Computed values

Q: What does r2SCAN molecular dynamics give for the recoil ejection of H from the surface of pristine Cu(111) after an uptake of 27.3 H atoms nm⁻² (kick along the outward normal to the H atom, which has 3 H-Cu bonds to the surface and is outermost, 0.66 nm² cell at 0 K, one trajectory after a recoil of 2.684 eV) (remark: may be off, as the trajectory didn't conserve energy well)?
A: The attractive force drawing H back to the surface after 2.45 fs is 1.71 eV/Å, the attractive force drawing H back to the surface after 5.42 fs is 1.90 eV/Å, the attractive force drawing H back to the surface after 9.63 fs is 0.69 eV/Å, the attractive force drawing H back to the surface after 15.15 fs is 0.28 eV/Å and the attractive force drawing H back to the surface after 21.57 fs is 0.11 eV/Å.

Task: estimate the r2SCAN molecular dynamics result for the recoil ejection of H from the surface of H/Si(110) at 1 ML on top Si sites, with an excess of 4.8 H per nm² (kick along the outward normal to the H atom, which has 1 H-Si bond to the surface and is outermost, 1.25 nm² cell at 0 K, one trajectory after a recoil of 4.049 eV).
Answer: attractive force drawing H back to the surface after 2.03 fs 3.04 eV/Å, attractive force drawing H back to the surface after 4.65 fs 2.61 eV/Å, attractive force drawing H back to the surface after 8.5 fs 0.92 eV/Å and attractive force drawing H back to the surface after 13.92 fs 0.40 eV/Å

Q: What does r2SCAN molecular dynamics give for the recoil ejection of H from the surface of (100)-oriented Si0.5Ge0.5 (2×1 surface reconstruction, termination of 1 H/dimer atom) (kick 25° from the outward normal at a random open azimuth to the H atom, which has 1 H-Ge bond to the surface and is outermost, 1.22 nm² cell at 0 K, one trajectory after a recoil of 3.461 eV)?
A: The attractive force drawing H back to the surface after 2.61 fs is 2.54 eV/Å, the attractive force drawing H back to the surface after 5.59 fs is 1.95 eV/Å and the attractive force drawing H back to the surface after 11.47 fs is 0.46 eV/Å.